{"compound": "In2Ga3Al3N8", "space_group": "Cm, No. 8", "method": "DFT (LDA)", "mean electron effective mass [electron masses]": 0.17}
{"compound": "ordered Ti0.5Zr0.5O2", "space_group": "R-3m, No. 166", "system": "under 6 GPa", "method": "DFT (PBEsol)", "mean electron effective mass [electron masses]": 0.88}
{"compound": "Cu2GaAlO4", "space_group": "P-3m1, No. 164", "method": "WC", "mean electron effective mass [electron masses]": 0.52}
{"compound": "K2SbNbO6", "space_group": "Pmm2", "system": "-3% biaxial strain in the (100) plane", "method": "DFT (PBEsol)", "mean electron effective mass [electron masses]": 0.27}
{"compound": "YScAl2N4", "space_group": "Pmmm, No. 47", "method": "AM05", "mean electron effective mass [electron masses]": 0.21}
{"compound": "BVO4", "space_group": "I-4, No. 82", "system": "uniaxial strain ∥ [110]: -0.8%", "method": "vdW-DF", "remark": "doubtful", "mean electron effective mass [electron masses]": 2.96}
{"compound": "InBN2", "space_group": "R-3m, No. 166", "method": "DFT (PBE)", "mean electron effective mass [electron masses]": 1.01}
{"compound": "ordered Sc0.5Al0.5N", "space_group": "P3m1, No. 156", "system": "under 5 GPa", "method": "DFT (PBE)", "remark": "doubtful", "mean electron effective mass [electron masses]": 0.81}
{"compound": "ordered Sn0.25Si0.75C", "space_group": "P-43m, No. 215", "system": "uniaxial strain ∥ [111]: -0.8%", "method": "DFT (r2SCAN)", "mean electron effective mass [electron masses]": 0.51}
{"compound": "LiCd5O3F5", "space_group": "R3m", "method": "DFT (PBE)", "mean electron effective mass [electron masses]": 0.26}
{"compound": "ordered Hf0.75Zr0.25Se2", "space_group": "C2/m, No. 12", "system": "(100) biaxial strain, ε = -2%", "method": "r²SCAN+D3(BJ)", "remark": "doubtful", "mean electron effective mass [electron masses]": 0.41}
{"compound": "B6N5P", "space_group": "Cm, No. 8", "method": "GFN1-xTB (tight binding)", "mean electron effective mass [electron masses]": 1.51}
{"compound": "Cs2PbSnI6", "space_group": "P4/mmm, No. 123", "method": "DFT (PBE)", "mean electron effective mass [electron masses]": 0.15}
{"compound": "AuSbTe2O8", "space_group": "P2, No. 3", "method": "DFT (PBEsol)", "remark": "doubtful", "mean electron effective mass [electron masses]": 0.36}
{"compound": "GaBAsSb", "space_group": "R3m, No. 160", "method": "optB86b-vdW", "mean electron effective mass [electron masses]": 0.31}
{"compound": "Ba3Ti2SnO9", "space_group": "Amm2", "method": "DFT (PBE)", "mean electron effective mass [electron masses]": 2.34}
{"compound": "Ba3ZrTi2O9", "space_group": "Cmmm, No. 65", "system": "uniaxial strain ∥ [100]: +1.6%", "method": "PW91", "remark": "doubtful: the result may have an error that comes from the set-up or the analysis", "mean electron effective mass [electron masses]": 0.63}
{"compound": "K6BiSbO8", "space_group": "P2, No. 3", "method": "DFT (PBEsol)", "mean electron effective mass [electron masses]": 0.52}
{"compound": "Hf2ZrS2Se4", "system": "2D form, +2.25% in-plane uniaxial strain perpendicular to the shortest lattice vector", "method": "DFT (PBEsol)", "remark": "doubtful", "mean electron effective mass [electron masses]": 0.36}
{"compound": "GeSi3O8", "space_group": "C2", "system": "-2% biaxial strain in the (001) plane", "method": "DFT (PBEsol)", "mean electron effective mass [electron masses]": 0.59}
{"compound": "Sr2CaHf2O7", "space_group": "I4mm, No. 107", "system": "under 1.5 GPa", "method": "DFT (r2SCAN)", "mean electron effective mass [electron masses]": 0.52}
{"compound": "Ti2Pt2S7Se", "space_group": "Cm, No. 8", "method": "DFT (PBE)", "mean electron effective mass [electron masses]": 0.44}
{"compound": "dicesium tin hexaiodide double perovskite", "system": "uniaxial strain ∥ [111]: -0.75%", "method": "DFT (PBE)", "remark": "doubtful: the gap is so narrow that the bands may be inverted", "mean electron effective mass [electron masses]": 0.25}
{"compound": "silicon(IV) oxide", "space_group": "P6_222, No. 180", "expt.": "SiO2 (amorphous): electron mass 0.5 m_e (film, tunnelling effective mass, thermally grown thin oxide, Fowler-Nordheim tunnelling)", "method": "DFT (LDA)", "mean electron effective mass [electron masses]": 0.97}
{"compound": "Na3OCl", "space_group": "Pm-3m", "system": "+2% biaxial strain in the (111) plane, other dimensions held", "method": "DFT (PBEsol)", "mean electron effective mass [electron masses]": 0.35}
{"compound": "HfSnSe4", "space_group": "P-3m1, No. 164", "method": "r²SCAN+rVV10", "mean electron effective mass [electron masses]": 0.37}
{"compound": "ordered Mg0.75Hg0.25S", "space_group": "P3m1, No. 156", "system": "in the Cd3HgS4 lattice", "method": "DFT (r2SCAN)", "mean electron effective mass [electron masses]": 0.22}
{"compound": "tetragonal zirconium(IV) oxide", "system": "uniaxial strain ∥ [110]: +3%", "method": "DFT (LDA)", "mean electron effective mass [electron masses]": 0.73}
{"compound": "rhombohedral potassium metaniobate", "space_group": "R3m, No. 160", "method": "DFT (r2SCAN)", "mean electron effective mass [electron masses]": 0.79}
{"compound": "BaSrHfZrO6", "space_group": "F-43m", "system": "on the lattice of BaSrHfTiO6", "method": "DFT (PBE)", "mean electron effective mass [electron masses]": 0.47}
{"compound": "ordered Ge0.2Si0.8C", "space_group": "R3m, No. 160", "system": "(0001) biaxial strain, ε = +1.5%", "method": "DFT (LDA)", "mean electron effective mass [electron masses]": 0.32}
{"compound": "Sn5ZnO6", "space_group": "Pmm2, No. 25", "system": "+2% [010] uniaxial strain, lateral dimensions fixed", "method": "r²SCAN+D3(BJ)", "mean electron effective mass [electron masses]": 0.43}